Computed values

r2SCAN+D4 predicts that a (010) slab of Ba1 Cs2 I4 (C2/m) (slab thickness = 12.7 Å) has a VBM depth below vacuum of 5.62 eV.